Task: estimate the DFT-r2SCAN result for TlYSSe (space group P-6m2) (-3.6% uniaxial strain along [0001], other dimensions held).
Answer: lowest Γ-point phonon frequency excluding acoustic modes (imaginary reported as negative) 38.91 cm⁻¹, average high-frequency dielectric constant 7.095, isotropically averaged refractive index n(λ → ∞) 2.664 and optical anisotropy Δn (ne − no) 0.105

Task: estimate the r2SCAN+D3(BJ) result for Al3InS4 (space group P6_3mc).
Answer: lowest Γ-point phonon frequency excluding acoustic modes (imaginary reported as negative) 14.75 cm⁻¹

Q: What does PET-OMAD-S (machine-learned potential) give for Be3ZnSeTe3 (space group Pm) (-2% biaxial strain in the (100) plane)?
A: The lowest Γ-point phonon frequency excluding acoustic modes (imaginary reported as negative) is 52.18 cm⁻¹.

Q: What does DFT-PBEsol give for Al2CaTe4 (space group P4/nbm) (-0.5% biaxial strain in the (001) plane)?
A: The lowest Γ-point phonon frequency excluding acoustic modes (imaginary reported as negative) is 51.75 cm⁻¹.

Task: estimate the DFT-PBEsol result for AuLiNi6Pt4 (space group I4/mmm).
Answer: lowest Γ-point phonon frequency excluding acoustic modes (imaginary reported as negative) 70.43 cm⁻¹

Task: estimate the DFT-HSE06 result for MgCd7SSe7 (space group P3m1) (-0.5% biaxial strain in the (0001) plane).
Answer: lowest Γ-point phonon frequency excluding acoustic modes (imaginary reported as negative) 18.20 cm⁻¹

Task: estimate the rVV10 result for W2Ta2S7Se (space group P3m1).
Answer: lowest Γ-point phonon frequency excluding acoustic modes (imaginary reported as negative) 13.67 cm⁻¹

Task: estimate the DFT-PBEsol result for Al5Zn (space group P-1).
Answer: lowest Γ-point phonon frequency excluding acoustic modes (imaginary reported as negative) 86.95 cm⁻¹

Q: What does GFN1-xTB (tight binding) give for SC16 gallium(III) arsenide (+3% uniaxial strain along [001], other dimensions held)?
A: The lowest Γ-point phonon frequency excluding acoustic modes (imaginary reported as negative) is 50.87 cm⁻¹.

Q: What does DFT-r2SCAN give for CdCN2 (cadmium carbodiimide) (space group I-42d) (+0.75% biaxial strain in the (100) plane)?
A: The lowest Γ-point phonon frequency excluding acoustic modes (imaginary reported as negative) is 25.76 cm⁻¹.

Q: What does DFT-r2SCAN give for Nb3Ta4 (space group P6/mmm) (-1.2% biaxial strain in the (0001) plane)?
A: The lowest Γ-point phonon frequency excluding acoustic modes (imaginary reported as negative) is 82.60 cm⁻¹.

Q: What does PET-OMat-S (machine-learned potential) give for D03 WTa3?
A: The lowest Γ-point phonon frequency excluding acoustic modes (imaginary reported as negative) is 129.1 cm⁻¹.

Q: What does PET-OMat-S (machine-learned potential) give for CrB-type niobium monoboride?
A: The lowest Γ-point phonon frequency excluding acoustic modes (imaginary reported as negative) is 215.9 cm⁻¹.

Q: What does DFT-PBEsol give for LaIrP (space group I41md)?
A: The lowest Γ-point phonon frequency excluding acoustic modes (imaginary reported as negative) is 82.04 cm⁻¹.

Q: What does DFT-r2SCAN give for BiNbO4 (bismuth orthoniobate) (space group Cm)?
A: The lowest Γ-point phonon frequency excluding acoustic modes (imaginary reported as negative) is 101.9 cm⁻¹, the average high-frequency dielectric constant is 4.888 and the isotropically averaged refractive index n(λ → ∞) is 2.211.

Task: estimate the DFT-PBEsol result for Cu3V (space group Pm-3m) (on the lattice of VIr3).
Answer: lowest Γ-point phonon frequency excluding acoustic modes (imaginary reported as negative) 132.7 cm⁻¹